First-principles data

Crystal & Space group & System & Theory & Result \\
\hline
PtTe2 & P-3m1 & +2.25% shear strain between [1-100] and [11-20] & PET-MAD-S 1.6 (machine-learned potential) & elastic strain energy 1.548 meV atom⁻¹; shear component of the stress tensor 0.846 GPa \\
Ga3BP4 & R3m & +2% uniaxial strain along [0001] & DFT (r2SCAN) & elastic strain energy 4.714 meV atom⁻¹; uniaxial stress σ (positive in tension) 4.154 GPa \\
InTaO$_{4}$ & Cmmm, #65 & uniaxial [100] strain of +2%, laterally clamped & PET-OMat-S (machine-learned potential) & elastic strain energy 6.687 meV atom⁻¹; uniaxial stress σ (positive in tension) 8.210 GPa \\
AlSCl & P3m1 & +1.5% uniaxial strain along [1-100] & rVV10 & elastic strain energy 1.291 meV atom⁻¹; uniaxial stress σ (positive in tension) 1.174 GPa \\
full-Heusler TiRu$_{2}$Ge & - & +5.4% shear, axes [110] and [001] & PET-MAD-S 1.6 (machine-learned potential) & elastic strain energy 13.04 meV atom⁻¹; shear component of the stress tensor 5.616 GPa \\
HfSn$_{3}$S$_{3}$Se$_{5}$ & P3m1, #156 & uniaxial strain ε = +1% along [11-20] & rVV10 & elastic strain energy 0.725 meV atom⁻¹; uniaxial stress σ (positive in tension) 0.903 GPa \\
stannite-type Cu$_{2}$ZnGeTe$_{4}$ & - & uniaxial strain ε = -3% along [110] & MACE-MPA-0 (machine-learned potential) & elastic strain energy 3.930 meV atom⁻¹; uniaxial stress σ (positive in tension) -1.468 GPa \\
MgPbSn$_{2}$Te$_{4}$ & P2/m, #10 & +4.5% biaxial strain in (001), no Poisson relaxation & DFT (r2SCAN) & elastic strain energy 36.17 meV atom⁻¹; mean biaxial stress (tension positive) 3.696 GPa \\
ordered BeSn$_{0.5}$Si$_{0.5}$As$_{2}$ & I-4, #82 & +1.6% isotropic strain within the (110) plane & r2SCAN+rVV10 & elastic strain energy 5.597 meV atom⁻¹; mean biaxial stress (tension positive) 2.693 GPa \\
ordered K$_{0.5}$Na$_{0.5}$PbBr$_{3}$ & R3, #146 & uniaxial strain ε = +1.6% along [1-100] & PET-OMat-S+D3(BJ) (machine-learned potential) & elastic strain energy 0.351 meV atom⁻¹; uniaxial stress σ (positive in tension) 0.199 GPa \\
ordered Ca$_{2}$NCl$_{0.5}$I$_{0.5}$ & P-6m2, #187 & uniaxial strain ε = -3% along [11-20] & DFT (r2SCAN) & elastic strain energy 7.187 meV atom⁻¹; uniaxial stress σ (positive in tension) -3.765 GPa \\
KNa$_{2}$Sb & Fm-3m, #225 & +1.6% biaxial strain in (001), no Poisson relaxation & PET-MAD-S 1.6 (machine-learned potential) & elastic strain energy 2.122 meV atom⁻¹; mean biaxial stress (tension positive) 0.726 GPa \\